Simulation summary

According to r2SCAN meta-GGA, the (10-10) surface of Rh2NiIn3 in P-3m1 (11.6 Å film) has a density of states within about 0.2 eV of the Fermi level of 0.527 states/eV per atom.
At the rVV10 level, an ultrathin sheet of monoclinic V2SnPt2Se10 in Cm (2 layers thick) shows a density of states within about 0.2 eV of the Fermi level of 0.419 states/eV per atom, a spin polarisation near the Fermi level of 53.90 % and a largest spin moment on one atom of 1.279 μB.